Relaxed structures from a DFT study of Al on Si's site next to C on Si's site in SiO2 (P3221)

They can include metastable forms and reference structures, such as a clean host or a free molecule. Learned potentials proposed many of the starting structures, and made any amorphous part.

A periodic cell (AlCO96Si46, charge +1, net moment 2 μB), relaxed in HSE06:
144
Lattice="-12.4556 4.3147 0 -2.4911 -12.9442 0 7.4733 4.3147 10.9336" pbc="T T T"
Si -3.608 -6.283 0.023
Si -11.127 -2.057 0.01
Si -1.148 -1.993 0.047
O -4.81 -10.42 0.669
O -7.238 -6.195 0.675
O -9.696 -1.823 0.692
O -4.742 -1.776 0.684
O -7.272 2.562 0.689
O -12.238 -5.983 0.846
O -2.25 -6.037 0.815
O -12.206 2.609 0.787
O -4.737 -6.957 0.941
O -2.35 -11.138 1.044
O -4.794 1.773 1.043
O -9.75 -6.809 1.134
O -12.212 -2.469 1.132
O -7.212 -2.545 1.111
O -2.241 -2.457 1.133
O -9.734 1.784 1.102
Si -6.126 -6.643 1.747
Si -3.812 -10.87 1.824
Si -8.634 -2.277 1.819
Si -3.683 -2.232 1.81
Si -6.198 2.076 1.788
Si -11.151 -6.542 1.886
Si -1.144 -6.526 1.894
Si -11.123 2.071 1.857
O -6.563 -7.983 2.531
O -9.128 -3.631 2.537
O -4.12 -3.62 2.492
O 0.827 -3.617 2.532
O -6.668 0.723 2.523
O -11.619 -7.928 2.568
O -1.619 -7.912 2.557
O -1.77 0.734 2.551
O -5.925 -5.46 2.819
O -3.461 -9.717 2.861
O -8.512 -1.107 2.921
O -6.015 3.239 2.891
O -1.029 -5.395 3.022
O -3.604 -1.089 2.95
O 1.509 -1.134 3.011
O -10.973 -5.444 3.05
Si -7.581 -8.612 3.623
Si -5.054 -4.343 3.587
Si -7.573 -0.014 3.635
Si -2.556 -8.623 3.652
Si -10.056 -4.291 3.68
Si -0.088 -4.267 3.687
Si -2.692 0.011 3.678
Si -10.015 4.296 3.703
O -3.554 -7.571 4.334
O -8.508 -7.462 4.269
O -6.011 -3.262 4.302
O -11.024 -3.173 4.327
O -1.017 -3.147 4.368
O -8.508 1.064 4.384
O -3.632 1.109 4.387
O 1.479 1.058 4.421
O -4.135 -5.039 4.712
O -6.629 -0.735 4.729
O -1.658 -9.361 4.753
O 0.839 -4.958 4.81
O -9.117 -4.941 4.822
O -1.72 -0.652 4.77
O -9.056 3.599 4.807
O -4.247 3.621 4.808
Si -8.655 -6.357 5.442
Si -3.673 -6.394 5.442
Si -6.152 -2.108 5.422
Si 1.291 -6.355 5.463
Si -1.196 -1.998 5.483
Si -8.69 2.195 5.51
Si 1.305 2.236 5.506
Si -3.735 2.265 5.508
O -2.239 -6.153 6.125
O -9.716 -1.822 6.144
O -7.229 -6.141 6.15
O -4.752 -1.825 6.166
O 0.202 -1.68 6.21
O -2.3 2.524 6.182
O 2.707 2.535 6.235
O -7.318 2.352 6.351
O -7.229 -2.592 6.527
O -7.245 6.079 6.53
O -4.738 -6.84 6.563
O 0.244 -6.834 6.589
O 2.634 -2.567 6.556
O -2.252 -2.492 6.592
O 0.197 1.802 6.591
O -4.78 1.793 6.663
Si -8.663 -2.39 7.208
Si -6.159 -6.576 7.269
Si -1.198 -6.6 7.273
Si -3.683 -2.274 7.29
Si 1.247 -2.241 7.299
Si 3.812 2.02 7.288
Si -1.224 2.067 7.301
Si -6.161 2.103 7.406
O -9.117 -3.748 7.933
O -1.677 -7.967 7.975
O -4.12 -3.667 7.963
O 0.715 -3.602 7.967
O 3.327 0.638 7.965
O -1.72 0.704 8.001
O -4.142 5.005 7.99
O -6.464 0.719 8.347
O 3.794 -5.51 8.362
O -6.049 -5.414 8.375
O -1.113 -5.441 8.389
O -3.582 -1.119 8.424
O -1.092 3.225 8.414
O 1.463 -1.14 8.458
O 3.978 3.121 8.457
O -6.054 3.286 8.473
Si 2.398 -8.669 9.102
Si -5.13 -4.285 9.066
Si -0.194 -4.321 9.085
Si -2.627 -0.016 9.121
Si 2.381 0.009 9.106
Si -0.139 4.328 9.106
Si -5.051 4.367 9.15
C -7.137 0.567 9.432
O -6.061 -3.093 9.615
O 1.452 -7.533 9.745
O 4.329 -2.951 9.656
O -1.138 -3.249 9.822
O 1.453 1.13 9.784
O -1.058 5.469 9.78
O -3.58 1.068 9.851
O -5.957 5.478 9.871
O -4.258 -4.969 10.247
O 0.781 -5.013 10.173
O -1.665 -0.709 10.215
O -4.117 3.622 10.226
O 0.781 3.633 10.236
O 3.327 -0.645 10.253
O -6.826 -0.318 10.256
O 5.839 3.683 10.265
Al -6.113 -1.874 10.786
Si 1.244 -6.387 10.858
Si -1.215 -2.081 10.931
Si 1.303 2.271 10.92
Si -1.221 6.61 10.911

A periodic cell (AlCO96Si46, net moment 1 μB), relaxed in HSE06:
144
Lattice="-12.4556 4.3147 0 -2.4911 -12.9442 0 7.4733 4.3147 10.9336" pbc="T T T"
Si -8.662 -6.401 0.019
Si -3.593 -6.304 0.011
Si -11.148 -2.088 0.017
Si -1.152 -1.999 0.043
O -7.19 -6.173 0.647
O -4.83 -10.388 0.737
O -12.097 -6.004 0.698
O -9.719 -1.84 0.704
O -4.743 -1.785 0.693
O -7.285 2.578 0.705
O -2.239 -6.027 0.805
O -12.207 2.594 0.776
O -4.714 -6.96 0.953
O -4.818 1.758 1.019
O -2.324 -11.057 1.125
O -12.227 -2.515 1.139
O -7.223 -2.533 1.113
O -2.24 -2.461 1.135
O -9.738 1.776 1.088
O -9.655 -6.835 1.204
Si -6.107 -6.638 1.744
Si -3.721 -10.85 1.821
Si -11.127 -6.543 1.828
Si -8.645 -2.279 1.824
Si -3.675 -2.223 1.82
Si -11.124 2.066 1.847
Si -6.198 2.074 1.783
Si -1.165 -6.566 1.895
O -6.584 -7.96 2.529
O -11.628 -7.916 2.536
O -1.692 -7.937 2.541
O -9.118 -3.635 2.548
O -4.108 -3.612 2.507
O 0.827 -3.63 2.515
O -6.68 0.721 2.515
O -1.747 0.735 2.538
O -5.907 -5.457 2.821
O -8.524 -1.105 2.922
O -3.597 -1.077 2.949
O -6 3.223 2.9
O -3.63 -9.702 2.967
O -10.984 -5.443 3.011
O -1.019 -5.43 3.022
O 1.52 -1.147 3.006
Si -7.574 -8.618 3.626
Si -2.633 -8.649 3.65
Si -5.049 -4.335 3.594
Si -7.58 -0.012 3.632
Si -10.066 -4.312 3.667
Si -0.086 -4.287 3.668
Si -2.66 0.032 3.651
Si -10.012 4.308 3.674
O -8.514 -7.491 4.296
O -6.021 -3.252 4.288
O -11.025 -3.191 4.326
O -1.012 -3.162 4.345
O -3.545 -7.532 4.364
O 1.486 1.048 4.424
O -8.513 1.066 4.38
O -3.617 1.102 4.39
O -1.684 -9.364 4.74
O -4.144 -5.012 4.74
O -6.637 -0.732 4.727
O -9.128 -4.967 4.809
O 0.85 -4.967 4.792
O -1.714 -0.661 4.757
O -9.042 3.608 4.777
O -4.225 3.623 4.805
Si -6.157 -2.106 5.419
Si -8.664 -6.371 5.452
Si -3.672 -6.369 5.468
Si 1.292 -6.365 5.454
Si -1.204 -2.013 5.46
Si -8.689 2.21 5.495
Si 1.292 2.241 5.488
Si -3.725 2.26 5.501
O -9.717 -1.829 6.138
O -7.242 -6.152 6.167
O -2.245 -6.112 6.161
O -4.759 -1.83 6.163
O 0.189 -1.702 6.204
O -2.305 2.513 6.21
O 2.693 2.547 6.225
O -7.32 2.359 6.342
O -7.237 -2.599 6.514
O 2.631 -2.546 6.54
O -7.262 6.088 6.544
O -4.741 -6.823 6.583
O 0.239 -6.829 6.579
O -2.263 -2.523 6.555
O -4.787 1.792 6.643
O 0.198 1.796 6.589
Si -8.663 -2.391 7.209
Si -6.163 -6.565 7.291
Si -1.192 -6.586 7.283
Si -3.681 -2.292 7.278
Si 1.244 -2.241 7.291
Si 3.791 2.043 7.29
Si -1.216 2.059 7.313
Si -6.163 2.092 7.399
O -9.124 -3.748 7.926
O -4.111 -3.686 7.946
O -1.669 -7.96 7.975
O 0.735 -3.604 7.975
O -1.689 0.7 8.036
O 3.313 0.661 7.973
O -4.131 5.011 8.018
O 3.79 -5.498 8.345
O -6.46 0.714 8.328
O -6.059 -5.399 8.384
O -1.084 -5.443 8.411
O -3.545 -1.126 8.391
O 1.452 -1.128 8.44
O -1.077 3.228 8.416
O 3.949 3.155 8.448
O -6.052 3.286 8.455
Si 2.392 -8.654 9.106
Si -5.14 -4.253 9.07
Si -0.168 -4.319 9.105
Si -2.622 -0.034 9.131
Si 2.377 0.004 9.107
Si -0.127 4.331 9.106
Si -5.056 4.355 9.156
C -7.109 0.542 9.437
O -6.05 -3.07 9.604
O 4.343 -2.975 9.66
O 1.475 -7.506 9.759
O -1.118 -3.241 9.827
O -3.58 1.058 9.842
O 1.45 1.116 9.804
O -1.04 5.469 9.786
O -5.969 5.458 9.879
O -4.254 -4.968 10.234
O 0.8 -4.999 10.197
O -1.676 -0.72 10.244
O 3.327 -0.671 10.235
O -6.778 -0.329 10.244
O -4.141 3.595 10.239
O 0.796 3.628 10.231
O 5.827 3.658 10.244
Si 1.279 -6.37 10.896
Al -6.148 -1.951 10.899
Si 1.304 2.269 10.926
Si -1.223 6.621 10.907

A periodic cell (AlCO96Si46, charge -1), relaxed in HSE06:
144
Lattice="-12.4556 4.3147 0 -2.4911 -12.9442 0 7.4733 4.3147 10.9336" pbc="T T T"
Si -6.182 -10.65 0.007
Si -6.166 -2.074 0.007
Si -8.672 -6.377 0.058
O -7.204 -6.165 0.697
O -2.241 -6.193 0.669
O -12.154 -5.936 0.683
O -9.716 -1.831 0.676
O -4.745 -1.797 0.705
O -12.221 2.52 0.716
O -7.272 2.613 0.682
O -4.823 -10.351 0.784
O -4.721 -6.987 0.955
O -2.314 -11.057 1.12
O -12.195 -2.545 1.136
O -7.227 -2.515 1.136
O -2.257 -2.488 1.115
O -9.727 1.807 1.092
O -4.808 1.801 1.058
O -9.703 -6.758 1.226
Si -3.692 -10.838 1.838
Si -6.087 -6.65 1.757
Si -1.177 -6.6 1.811
Si -11.19 -6.452 1.822
Si -8.663 -2.259 1.818
Si -3.675 -2.232 1.83
Si -11.137 2.073 1.819
Si -6.21 2.097 1.776
O -6.717 0.724 2.444
O -6.579 -7.977 2.539
O -11.671 -7.836 2.532
O -9.134 -3.614 2.538
O -11.599 0.702 2.532
O -1.663 -7.934 2.56
O -4.135 -3.583 2.571
O -1.727 0.749 2.558
O -5.893 -5.472 2.851
O -1.034 -5.405 2.895
O -8.553 -1.087 2.92
O -3.578 -1.062 2.926
O 1.464 -1.086 2.929
O -6.028 3.22 2.915
O -3.595 -9.704 3
O -11.036 -5.353 3.022
Si -7.569 -8.64 3.631
Si -5.072 -4.337 3.645
Si -0.1 -4.312 3.627
Si -7.576 0.002 3.597
Si -10.062 4.345 3.632
Si -2.608 -8.634 3.663
Si -10.044 -4.285 3.691
Si -2.647 0.033 3.654
O -8.507 -7.515 4.294
O -1.047 -3.2 4.308
O -3.528 -7.52 4.375
O -6.061 -3.285 4.377
O -8.478 1.083 4.367
O -3.614 1.081 4.403
O 1.437 1.067 4.411
O -10.87 -3.144 4.47
O -6.566 -0.717 4.624
O -9.103 3.612 4.716
O -1.66 -9.329 4.769
O -9.074 -4.999 4.764
O -4.159 -5.017 4.787
O 0.816 -4.987 4.772
O -1.714 -0.692 4.752
O -4.231 3.591 4.806
Si -8.639 -6.39 5.437
Si -1.208 -2.055 5.434
Si -6.148 -2.05 5.429
Si -3.674 -6.378 5.497
Si -8.68 2.247 5.462
Si -3.775 2.223 5.528
Si 1.285 2.25 5.489
Si 1.363 -6.288 5.555
O -4.717 -1.808 6.126
O -7.22 -6.172 6.159
O -2.247 -6.11 6.193
O 0.198 -1.754 6.152
O -2.359 2.491 6.249
O 2.691 2.517 6.226
O -9.737 -1.598 6.345
O -7.319 2.503 6.28
O -2.252 -2.562 6.547
O 2.643 -2.551 6.498
O -7.248 6.088 6.519
O -4.737 -6.872 6.605
O 0.258 -6.789 6.621
O -7.242 -2.351 6.567
O -4.857 1.739 6.627
O 0.177 1.813 6.575
Si -6.171 -6.615 7.3
Si -1.177 -6.559 7.31
Si -3.675 -2.305 7.259
Si 1.269 -2.222 7.258
Si -1.231 2.055 7.314
Si 3.833 2.113 7.286
Si -8.575 -2.021 7.406
Si -6.265 1.986 7.39
O -4.152 -3.694 7.905
O -1.651 -7.935 8.005
O 0.743 -3.536 8.023
O -1.661 0.684 8.035
O -4.19 4.963 7.997
O 3.42 -7.712 8.116
O -6.735 0.59 8.058
O 3.388 0.797 8.098
O 1.484 -1.026 8.314
O 4.056 3.353 8.287
O -6.057 -5.449 8.394
O -1.074 -5.4 8.424
O -3.508 -1.156 8.385
O -1.072 3.235 8.405
O 4.054 -5.184 8.53
O -6.073 3.161 8.481
Si 2.459 -8.531 9.108
Si -5.15 -4.274 9.057
Si -0.157 -4.283 9.134
Si -2.607 -0.045 9.124
Si 2.425 0.002 9.116
C -7.545 0.089 9.104
Si -5.112 4.279 9.132
Si -0.112 4.319 9.11
O 4.058 -3.191 9.545
O -6.048 -3.119 9.631
O 1.462 -7.507 9.846
O -3.559 1.06 9.81
O -6.029 5.399 9.84
O -1.028 5.434 9.819
O -1.123 -3.238 9.883
O 1.458 1.051 9.866
O -6.812 -0.388 10.086
O -4.219 -4.986 10.187
O 0.815 -4.979 10.211
O 3.335 -0.786 10.182
O -1.655 -0.707 10.245
O -4.159 3.588 10.234
O 0.818 3.586 10.207
O 5.83 3.621 10.201
Si 3.864 -2.182 10.806
Al -6.21 -1.879 10.825
Si -3.678 2.215 10.927
Si 6.294 2.268 10.93
Si -1.21 6.623 10.899

A periodic cell (AlCO96Si46, charge +1, net moment 2 μB), relaxed in DD-r2SCAN (41.7% exact exchange):
144
Lattice="-12.2604 4.2471 0 -2.4521 -12.7414 0 7.3562 4.2471 10.7833" pbc="T T T"
Si -8.528 -6.27 0.012
Si -3.528 -6.175 0.031
Si -10.935 -1.999 0.017
Si -1.122 -1.941 0.048
O -4.685 -10.262 0.619
O -7.057 -6.083 0.616
O -9.489 -1.792 0.645
O -4.618 -1.748 0.642
O -7.11 2.514 0.645
O -11.971 2.57 0.739
O -11.938 -5.871 0.772
O -2.148 -5.943 0.764
O -4.605 -6.85 0.987
O -2.257 -10.972 1.086
O -7.049 -2.506 1.143
O -4.668 1.749 1.081
O -9.536 1.753 1.13
O -9.504 -6.712 1.195
O -11.957 -2.436 1.172
O -2.16 -2.429 1.161
Si -6.017 -6.56 1.73
Si -3.773 -10.718 1.817
Si -8.485 -2.265 1.8
Si -3.613 -2.23 1.789
Si -10.94 2.019 1.836
Si -6.09 2.017 1.772
Si -10.94 -6.456 1.856
Si -1.103 -6.452 1.876
O -4.083 -3.618 2.417
O -6.498 -7.902 2.454
O -11.46 -7.838 2.484
O -1.614 -7.838 2.483
O -9.011 -3.617 2.47
O 0.78 -3.592 2.472
O -6.583 0.66 2.454
O -1.776 0.671 2.479
O -5.867 -5.421 2.84
O -3.435 -9.608 2.876
O -8.407 -1.134 2.928
O -5.958 3.142 2.904
O -1.035 -5.359 3.028
O -3.577 -1.129 2.955
O 1.456 -1.144 3.003
O -10.825 -5.399 3.055
Si -5.007 -4.275 3.546
Si -7.493 -8.481 3.576
Si -2.546 -8.482 3.609
Si -9.923 -4.227 3.637
Si -0.116 -4.204 3.646
Si -7.486 -0.012 3.591
Si -2.684 -0.002 3.634
Si -9.885 4.241 3.643
O -3.522 -7.393 4.232
O -8.399 -7.315 4.189
O -5.944 -3.16 4.206
O -10.867 -3.088 4.249
O -1.04 -3.074 4.287
O -8.407 1.098 4.278
O -3.606 1.123 4.291
O 1.428 1.101 4.303
O -1.665 -9.16 4.746
O -4.098 -4.906 4.7
O -6.558 -0.675 4.718
O -1.72 -0.609 4.746
O -8.988 -4.828 4.793
O 0.813 -4.84 4.783
O -8.947 3.594 4.776
O -4.191 3.602 4.771
Si -3.602 -6.264 5.374
Si -8.503 -6.238 5.374
Si 1.289 -6.232 5.402
Si -6.046 -2.048 5.355
Si -1.173 -1.952 5.418
Si -8.546 2.192 5.43
Si -3.664 2.248 5.432
Si 1.294 2.227 5.432
O -7.064 -6.044 6.031
O -2.158 -6.05 6.012
O -9.521 -1.782 6.05
O -4.633 -1.788 6.052
O 0.245 -1.658 6.088
O -2.216 2.473 6.058
O 2.711 2.491 6.115
O -7.151 2.329 6.211
O -4.613 -6.74 6.515
O 0.284 -6.725 6.543
O -7.072 -2.554 6.482
O 2.643 -2.527 6.51
O 0.24 1.756 6.539
O -7.082 5.981 6.486
O -2.174 -2.448 6.558
O -4.658 1.764 6.606
Si -8.51 -2.372 7.125
Si -6.048 -6.502 7.175
Si -1.169 -6.517 7.18
Si -3.621 -2.26 7.203
Si 1.238 -2.231 7.2
Si -1.192 2 7.202
Si 3.765 1.964 7.195
Si -6.053 2.05 7.303
O -1.677 -7.882 7.835
O -8.996 -3.721 7.811
O -4.094 -3.648 7.826
O 0.679 -3.588 7.822
O 3.252 0.587 7.829
O -4.099 4.876 7.846
O -1.718 0.641 7.86
O -6.401 0.669 8.199
O 3.728 -5.463 8.31
O -5.982 -5.381 8.306
O -1.124 -5.394 8.319
O -1.099 3.127 8.333
O 1.409 -1.161 8.379
O -3.564 -1.14 8.36
O 3.891 3.034 8.38
O -5.981 3.191 8.4
Si 2.328 -8.534 8.987
Si -0.221 -4.251 8.966
Si -5.085 -4.225 8.952
Si -2.617 -0.018 9.008
Si 2.319 -0.002 8.986
Si -4.998 4.298 9.029
Si -0.164 4.251 8.983
C -7.043 0.552 9.294
O -6.011 -3.043 9.48
O 4.237 -2.908 9.511
O 1.389 -7.383 9.581
O 1.409 1.135 9.63
O -1.071 5.403 9.621
O -1.144 -3.152 9.659
O -3.552 1.099 9.681
O -5.893 5.436 9.693
O -4.203 -4.863 10.137
O 0.746 -4.894 10.074
O -1.67 -0.657 10.128
O 3.261 -0.619 10.138
O -6.703 -0.286 10.143
O -4.078 3.613 10.138
O 0.753 3.605 10.128
O 5.713 3.668 10.172
Al -5.942 -1.812 10.613
Si 1.232 -6.266 10.712
Si 1.298 2.251 10.776
Si -1.19 6.52 10.765

A periodic cell (AlCO96Si46, net moment 1 μB), relaxed in DD-r2SCAN (41.7% exact exchange):
144
Lattice="-12.2604 4.2471 0 -2.4521 -12.7414 0 7.3562 4.2471 10.7833" pbc="T T T"
Si -8.517 -6.276 0.026
Si -3.52 -6.198 0.012
Si -10.958 -2.028 0.021
Si -1.124 -1.95 0.041
O -7.037 -6.068 0.608
O -4.689 -10.232 0.678
O -11.852 -5.91 0.65
O -9.514 -1.807 0.656
O -4.619 -1.752 0.651
O -11.966 2.541 0.72
O -7.114 2.532 0.656
O -2.15 -5.938 0.756
O -4.599 -6.851 0.981
O -7.06 -2.494 1.142
O -4.681 1.735 1.071
O -9.531 1.751 1.125
O -2.224 -10.886 1.168
O -9.458 -6.729 1.231
O -11.979 -2.479 1.17
O -2.157 -2.436 1.159
Si -6.006 -6.558 1.725
Si -3.642 -10.706 1.801
Si -10.939 -6.461 1.806
Si -8.497 -2.268 1.802
Si -3.602 -2.217 1.797
Si -10.939 2.012 1.826
Si -6.087 2.017 1.77
Si -1.13 -6.488 1.874
O -4.072 -3.605 2.431
O -6.599 0.661 2.447
O -6.515 -7.884 2.455
O -1.684 -7.855 2.473
O -11.466 -7.832 2.467
O -9.003 -3.622 2.475
O 0.791 -3.608 2.458
O -1.738 0.678 2.466
O -5.848 -5.418 2.836
O -8.419 -1.134 2.927
O -3.558 -1.111 2.95
O -5.947 3.13 2.914
O -3.601 -9.589 2.964
O -10.846 -5.392 3.008
O -1.027 -5.384 3.019
O 1.458 -1.156 2.997
Si -5.002 -4.267 3.549
Si -7.485 -8.486 3.581
Si -2.623 -8.51 3.601
Si -9.938 -4.244 3.619
Si -0.114 -4.221 3.624
Si -7.494 -0.013 3.587
Si -2.641 0.026 3.602
Si -9.89 4.247 3.622
O -8.403 -7.339 4.214
O -5.956 -3.157 4.192
O -10.87 -3.1 4.242
O -3.519 -7.361 4.256
O -1.036 -3.083 4.254
O -8.417 1.091 4.279
O -3.585 1.12 4.29
O 1.429 1.083 4.321
O -1.693 -9.165 4.727
O -4.105 -4.883 4.72
O -6.564 -0.677 4.712
O -1.709 -0.612 4.736
O -9.008 -4.853 4.777
O 0.813 -4.849 4.769
O -8.94 3.593 4.75
O -4.175 3.604 4.773
Si -6.053 -2.051 5.349
Si -8.515 -6.248 5.384
Si -3.604 -6.242 5.393
Si 1.286 -6.24 5.391
Si -1.177 -1.964 5.39
Si -8.545 2.199 5.42
Si -3.65 2.243 5.423
Si 1.282 2.235 5.417
O -7.081 -6.044 6.049
O -2.166 -6.016 6.042
O -9.526 -1.788 6.042
O -4.641 -1.802 6.046
O 0.237 -1.688 6.077
O -2.217 2.47 6.083
O 2.701 2.513 6.101
O -7.15 2.328 6.199
O -4.621 -6.721 6.529
O 0.277 -6.726 6.531
O -7.084 -2.563 6.465
O -2.182 -2.483 6.515
O 2.644 -2.512 6.505
O 0.247 1.765 6.547
O -7.099 5.991 6.5
O -4.659 1.758 6.587
Si -8.515 -2.372 7.123
Si -6.054 -6.488 7.193
Si -1.165 -6.506 7.188
Si -3.616 -2.278 7.186
Si 1.235 -2.235 7.195
Si -1.184 2.001 7.215
Si 3.743 1.99 7.193
Si -6.052 2.032 7.293
O -1.673 -7.876 7.834
O -9.007 -3.721 7.803
O -4.078 -3.666 7.814
O 0.699 -3.592 7.838
O 3.231 0.612 7.828
O -1.687 0.644 7.889
O -4.092 4.885 7.867
O -6.396 0.658 8.178
O 3.72 -5.451 8.291
O -5.987 -5.364 8.316
O -1.097 -5.398 8.337
O -3.523 -1.145 8.318
O -1.092 3.135 8.341
O 1.393 -1.147 8.36
O 3.859 3.067 8.372
O -5.978 3.185 8.38
Si 2.321 -8.519 8.991
Si -0.197 -4.255 8.988
Si -5.088 -4.195 8.955
Si -2.61 -0.033 9.011
Si 2.313 -0.004 8.982
Si -5.004 4.285 9.03
Si -0.155 4.258 8.986
C -7.016 0.523 9.296
O -5.991 -3.007 9.455
O 4.251 -2.931 9.508
O 1.411 -7.359 9.599
O 1.407 1.125 9.648
O -1.056 5.41 9.627
O -1.129 -3.151 9.665
O -3.551 1.088 9.671
O -5.909 5.413 9.695
O -4.202 -4.856 10.132
O 0.759 -4.886 10.103
O -1.675 -0.666 10.145
O 3.263 -0.643 10.112
O -6.663 -0.301 10.128
O -4.099 3.588 10.145
O 0.765 3.605 10.125
O 5.704 3.64 10.149
Si 1.273 -6.252 10.755
Al -6.033 -1.905 10.752
Si 1.3 2.252 10.782
Si -1.187 6.535 10.765

A periodic cell (AlCO96Si46, charge -1), relaxed in DD-r2SCAN (41.7% exact exchange):
144
Lattice="-12.2604 4.2471 0 -2.4521 -12.7414 0 7.3562 4.2471 10.7833" pbc="T T T"
Si -6.077 -10.459 0.018
Si -6.056 -2.017 0.01
Si -8.53 -6.257 0.052
O -7.055 -6.071 0.648
O -2.167 -6.091 0.625
O -11.911 -5.839 0.632
O -9.521 -1.799 0.637
O -7.102 2.565 0.632
O -4.686 -10.192 0.719
O -4.62 -1.765 0.656
O -11.977 2.477 0.662
O -4.611 -6.892 0.979
O -2.17 -2.453 1.14
O -9.521 1.78 1.123
O -4.673 1.785 1.119
O -2.218 -10.885 1.154
O -9.511 -6.664 1.239
O -11.963 -2.506 1.154
O -7.068 -2.469 1.163
Si -5.99 -6.574 1.734
Si -3.617 -10.694 1.811
Si -1.152 -6.521 1.784
Si -11.002 -6.374 1.793
Si -8.516 -2.246 1.797
Si -3.603 -2.223 1.804
Si -10.949 2.018 1.796
Si -6.103 2.042 1.764
O -6.637 0.669 2.378
O -6.517 -7.9 2.468
O -1.664 -7.857 2.483
O -11.512 -7.752 2.457
O -9.009 -3.601 2.472
O -4.095 -3.578 2.487
O -11.444 0.652 2.464
O -1.726 0.692 2.476
O -5.835 -5.432 2.853
O -1.048 -5.362 2.892
O -8.448 -1.11 2.924
O -3.547 -1.095 2.929
O 1.412 -1.105 2.927
O -5.986 3.132 2.928
O -3.569 -9.596 2.995
O -10.888 -5.306 3.008
Si -7.49 -8.506 3.589
Si -2.601 -8.498 3.61
Si -5.023 -4.271 3.591
Si -9.917 -4.217 3.641
Si -0.135 -4.242 3.577
Si -7.493 0.006 3.552
Si -2.634 0.031 3.601
Si -9.938 4.283 3.582
O -8.404 -7.355 4.209
O -1.074 -3.11 4.205
O -3.507 -7.355 4.263
O -5.992 -3.188 4.271
O -8.388 1.116 4.262
O -3.588 1.105 4.3
O 1.378 1.102 4.306
O -10.733 -3.048 4.361
O -6.499 -0.655 4.615
O -1.669 -9.132 4.748
O -8.967 -4.879 4.746
O -1.711 -0.635 4.727
O -8.993 3.608 4.697
O -4.121 -4.894 4.757
O 0.764 -4.861 4.75
O -4.194 3.575 4.78
Si -8.493 -6.265 5.372
Si -3.607 -6.255 5.415
Si -6.048 -1.998 5.355
Si -1.185 -2.002 5.357
Si -8.536 2.241 5.389
Si 1.276 2.245 5.414
Si 1.346 -6.163 5.477
Si -3.704 2.208 5.452
O -7.058 -6.067 6.039
O -4.608 -1.783 6.012
O 0.24 -1.741 6.021
O -2.168 -6.016 6.064
O -7.149 2.461 6.146
O -2.271 2.452 6.118
O 2.703 2.486 6.089
O -9.542 -1.558 6.219
O -4.617 -6.77 6.546
O -2.177 -2.521 6.495
O 2.654 -2.503 6.463
O -7.091 -2.335 6.512
O 0.229 1.786 6.535
O -7.082 5.992 6.485
O 0.296 -6.688 6.568
O -4.731 1.705 6.577
Si -6.059 -6.535 7.199
Si -1.153 -6.485 7.207
Si -3.611 -2.29 7.164
Si 1.251 -2.223 7.16
Si -1.199 1.998 7.214
Si 3.777 2.048 7.189
Si -8.436 -2.012 7.307
Si -6.154 1.935 7.287
O -4.112 -3.673 7.774
O -4.144 4.844 7.85
O -1.657 -7.858 7.852
O 0.704 -3.547 7.864
O -6.666 0.55 7.917
O -1.66 0.626 7.883
O 3.284 0.719 7.923
O 3.314 -7.627 7.965
O 3.948 3.239 8.238
O -5.982 -5.407 8.318
O -1.093 -5.366 8.348
O -3.487 -1.172 8.307
O 1.399 -1.068 8.254
O -1.088 3.138 8.334
O -6.003 3.078 8.399
O 3.978 -5.149 8.458
Si -5.097 -4.211 8.94
Si 2.374 -8.401 8.994
Si -0.191 -4.224 9.006
Si -2.597 -0.043 9
Si 2.342 -0.013 8.988
C -7.45 0.084 8.979
Si -5.06 4.216 9.006
Si -0.142 4.248 8.986
O 3.968 -3.132 9.394
O -5.991 -3.048 9.47
O -3.527 1.091 9.636
O -1.043 5.385 9.647
O 1.388 -7.354 9.685
O -1.136 -3.142 9.699
O 1.409 1.071 9.7
O -5.964 5.361 9.661
O -6.706 -0.347 9.969
O -4.173 -4.867 10.089
O 0.764 -4.862 10.118
O 3.254 -0.756 10.068
O -1.658 -0.651 10.144
O -4.12 3.578 10.134
O 0.784 3.574 10.104
O 5.712 3.614 10.11
Si 3.809 -2.141 10.658
Al -6.097 -1.831 10.676
Si -3.61 2.206 10.778
Si 6.209 2.258 10.78
Si -1.176 6.54 10.753
